crystal, system, functional, mean length of the stretching bonds [Å], Cartesian force constant between the bond's two atoms (along the bond) [eV/Å²]
OH-terminated α-cristobalite SiO2(101) with 4.9 single Si-OH groups per nm², "band of the O-H stretch of OH bonded to Si (2 modes per cell) at the reacting site before the step O-SiMe3* + AlCl3 → O-AlCl2* + SiMe3Cl (earlier: SiMe3(NMe2) binds at O-H and loses NMe2 as HNMe2), 1.6 nm² cell", r2SCAN+rVV10, 0.963, 49.0